Computed values

Calculations on the (001) surface of NiTi (space group P21/m) (13.9 Å film) with rMS-RPBEl yield a work function of 3.8 eV.

Calculations on Ti substituting for Cd in wurtzite CdS (space group P63mc) (5.56% Ti) with HSE06 (remark: doubtful: the run may have ended in a false, metastable or unconverged electronic or spin state) yield a calculated width of the largest electronic gap close to E_F of 1.707 eV, a total spin magnetic moment of the cell of 2 μ_B and a largest local magnetic moment (spin contribution) of 0.849 μ_B. As measured, undoped CdS (wurtzite, P63mc) has a band gap of 2.5 eV.

With HSE06, we obtain for LaCrP₂O₈ (space group P-3) an a-axis length of 4.950 Å and a cell length c of 6.864 Å.

With r2SCAN, we obtain for the (11-20) surface of VMo2CrN4 (space group P3m1) (4.2 Å film) a density of states within about 0.2 eV of the Fermi energy of 0.596 states/eV per atom.

With LDA, we obtain for the neutral Pᵢ defect in Y₆As₂PTe₃ (space group P-1) (36-atom cell, from the pure elements) (remark: doubtful: it includes the strain energy of another functional's geometry) an E_form of 0.9 eV.

Calculations on the neutral Sn_Au defect (next to 1 Au, 1 In and 6 Sn) in Au₄In₃Sn₂Sb (space group P3m1) (30-atom cell, from the pure elements) with LAK (remark: doubtful: it includes the strain energy of another functional's geometry) yield an E_form of 1.4 eV.

With PET-MAD-S 1.6 (machine-learned potential), we obtain for the In_Ti defect in Ti₂GaN MAX phase (1 in 16) an energy of substitution of 3.8 eV.

With r2SCAN, we obtain for Nb2MoRu (space group P4/mmm) a density of states within about 0.4 eV of the Fermi energy of 0.486 states/eV per atom.